Computed values

At the DFT (PBE) level, orthorhombic LaYO3 in Pnma shows a D_calc of 5.91 g/cc, a decomposition energy (negative if stable) of 35 meV atom⁻¹ and a cohesive energy of the solid of 7.02 eV/atom.
At the r2SCAN0 level, Rb3YBr6 in #146 shows an E_f of -2.17 eV/atom.
According to HSE06 hybrid DFT, Bi2O2(SeO3) in #9 has a calculated minimum direct band gap of 4.24 eV.
At the r2SCAN meta-GGA level, Sc2Ir5Pt in P4/mmm shows a V/N of 15.1 Å³ per atom.
According to r2SCAN meta-GGA, YPd2Pt in Cmcm has a D_calc of 11.87 g/cc, a decomposition energy (negative if stable) of 34 meV atom⁻¹, a cohesive energy of the solid of 5.42 eV/atom and a density of states at the Fermi level of 0.45 per eV per atom.
According to r2SCAN+rVV10, Tl2AuNbO4 in #8 has a D_calc of 8.63 g/cc, a decomposition energy (negative if stable) of 145 meV atom⁻¹ and a cohesive energy of the solid of 4.86 eV/atom.
At the r2SCAN meta-GGA level, Li2WS4 in #112 shows a D_calc of 2.53 g/cc, a decomposition energy (negative if stable) of 70 meV atom⁻¹ and a cohesive energy of the solid of 4.24 eV/atom.
According to a test of r2SCAN+U's magnetic order (no splitting calculated), ZrVF6 in Fm-3m has a HSE06 mean altermagnetic band splitting of 0.000 eV.
According to r2SCAN meta-GGA, LiAgF3 in Im-3 has an E_f of -2.05 eV/atom.
According to vdW-DF-cx, HgPdSe2 in #12 has a D_calc of 8.53 g/cc.
According to DFT (PBE), TmZrPd4Sn2 in #166 has a K_0 of 122 GPa.
According to r2SCAN meta-GGA, scheelite-type CaZnF4 has a calculated minimum direct band gap of 6.05 eV.
At the the Bethe-Salpeter equation (on r2SCAN's bands) level, Cs2RbBr3 in #123 shows a BSE-calculated electron–hole binding energy of the lowest-lying spin-singlet exciton of 0.637 eV and a singlet–triplet exchange splitting of the lowest exciton of 173.7 meV.
At the DFT (PBE) level, K2HfS3 in #36 shows an E_f of -1.51 eV/atom.
According to HSE06 hybrid DFT, TlAgF6 in #90 has a calculated minimum direct band gap of 3.29 eV.
According to r2SCAN meta-GGA, C40 NbSi2 has a D_calc of 5.67 g/cc, a decomposition energy (negative if stable) of -124 meV atom⁻¹ and a density of states at the Fermi level of 0.34 per eV per atom. Experiment gives it a density of 5.7 g/cm³ (X-ray).
According to r2SCAN meta-GGA, Tm6In2B in #225 has a V/N of 25.5 Å³ per atom.
At the r2SCAN with independent particles and HSE06's gap, where absorption reaches 1 per μm level, Rb2PbMgBr6 in C2/m (gap: HSE06, wavelength: 589, thickness: 500) shows a photon energy at which the absorption coefficient reaches 1 μm⁻¹ of 4.18 eV.
According to DFT (PBE), KVF6 in #225 has a V/N of 22.7 Å³ per atom.
According to r2SCAN meta-GGA, Ta5B3N in #63 has a decomposition energy (negative if stable) of 92 meV atom⁻¹, a cohesive energy of the solid of 7.86 eV/atom and a density of states at the Fermi level of 0.21 per eV per atom.
According to r2SCAN+rVV10, CsFeCl4 in #88 has a calculated bandgap energy of 2.40 eV.
At the r2SCAN+rVV10 level, Rb2Te in P-1 shows a calculated bandgap energy of 1.30 eV. Experiment gives Rb2Te (phase not stated) a band gap of 3.3 eV.
At the r2SCAN meta-GGA level, La2SeS2 in #62 shows a magnetic moment of 0.00 Bohr magnetons per atom.
According to r2SCAN meta-GGA, ThCu2P2 in #164 has a D_calc of 7.74 g/cc, a decomposition energy (negative if stable) of 27 meV atom⁻¹ and a cohesive energy of the solid of 4.98 eV/atom.
According to HSE06 hybrid DFT, Cs4Ag3InTe4Cl2 in #21 has a calculated bandgap energy of 1.68 eV.
According to r2SCAN meta-GGA, BaTcO3 in #194 has a D_calc of 6.33 g/cc, a decomposition energy (negative if stable) of 101 meV atom⁻¹ and a cohesive energy of the solid of 5.68 eV/atom.
According to r2SCAN+rVV10, CsCr2F6 in #19 (remark: the magnetic order is undecided) has a max. atomic moment of 3.03 Bohr magnetons, a magnetisation μ_0M of 0.00 T and a ferromagnetic stabilization energy relative to the lowest competing magnetic order of -1 meV per magnetic atom.
According to r2SCAN meta-GGA, nichromite (NiCr2O4) has a calculated bandgap energy of 0.90 eV. In the lab, it shows an optical gap of 1.8 eV (spinel, ceramic, 298 K, direct-transition plot, UV-Vis absorption).
According to DFT (PBE), ScAsO4 in #88 has a D_calc of 4.78 g/cc, a decomposition energy (negative if stable) of 25 meV atom⁻¹ and a cohesive energy of the solid of 5.46 eV/atom.
At the r2SCAN meta-GGA level, L12 Fe3Ni shows a D_calc of 8.06 g/cc, a decomposition energy (negative if stable) of 83 meV atom⁻¹, a cohesive energy of the solid of 4.64 eV/atom and a density of states at the Fermi level of 0.97 per eV per atom.
At the HSE06 hybrid DFT level, KAlTiO4 in #159 shows a calculated bandgap energy of 5.97 eV.
According to DFT (PBE), TiMo2N3 in #194 has a D_calc of 7.80 g/cc, a cohesive energy of the solid of 6.38 eV/atom and a density of states at the Fermi level of 0.43 per eV per atom.